DFT results

formula & space group & theory & bulk modulus [GPa] \\
\hline
Ca$_9$Sn$_3$O$_2$ & P$\bar{3}$m1 & r2SCAN+rVV10 & 50 \\
Mg$_3$Pd$_4$Sb & R$\bar{3}$m & r2SCAN meta-GGA & 112 \\
AgV$_4$O$_{10}$ & Cm & r2SCAN meta-GGA & 84 \\
Fe$_4$Al$_3$ & I4/mmm & r2SCAN meta-GGA & 146 \\